At the r2SCAN+rVV10//rev-vdW-DF2 level, SiF$_{2}$* on Si-terminated PtSi(011) (setting with b < a < c) (remark: the same calculation in rev-vdW-DF2 missed its lab check on binding energies) shows a harmonic free energy of adsorption at 10 Pa and 200 °C of -0.98 eV, a harmonic free energy of adsorption at 10 Pa and 300 °C of -0.73 eV and a harmonic free energy of adsorption at 10 Pa and 400 °C of -0.47 eV.
According to DD-RSH-CAM, interstitial Ru in zinc-blende BP (F-43m) (remark: a lower state may be missing; this method missed its lab check) has a lowest stable charge state q of -1 e.
At the ωB97M-V//ωB97X-D3(BJ) level, the gas-phase ion-pair formation e⁻ + SiH3(OAc) → SiH2(OAc)⁺ + H⁻ + e⁻ (remark: not checked against measurements) shows a thermodynamic threshold (T = 0 K) of 9.11 eV.
At the PBE0-D3(BJ) level, the gas-phase reaction [Al(OSiMe3)3]2 → 2 Al(OSiMe3)3 (remark: not checked against measurements) shows a 298 K dissociation enthalpy of 307.6 kJ/mol and a reaction entropy at a temperature of 298 K and a pressure of 1 bar of 246 J/(mol K).
At the ωB97X-D3(BJ) level, gaseous GaF2(NH2) (name: amidodifluorogallium) shows an E$_{ZPE}$ of 0.801 eV, a harmonic wavenumber of the lowest-frequency vibration of 105 cm^-1 and a largest harmonic wavenumber of 3747 cm^-1.
At the rev-vdW-DF2//r2SCAN+rVV10 level, AlMe3 adsorbed on α-cristobalite SiO2(101) with 4.9 Si-H per nm² (coverage 0.61 per nm², intact) (remark: not checked against measurements) shows an E(adsorbate/surface) − E(surface) − ½E(Al2Me6) of -0.03 eV.
According to CCSD(T)//PBE0-D3(BJ), the gas-phase reaction Ga(NEt2)3 → Ga(NEt2)2 + NEt2 (remark: not checked against measurements) has an enthalpy of bond dissociation at 298 K of 319.5 kJ/mol.
At the PBEsol on HSE06 geometries level, Zn on Si's site in 4H-SiC (P63mc) (4H polytype, charge 0, spin 1, on the hexagonal site of Si, about Cs symmetry) shows a spin population summed over all C atoms of 1.70 electrons, a spin population summed over all Si atoms of 0.16 electrons and a spin population summed over all Zn atoms of 0.14 electrons.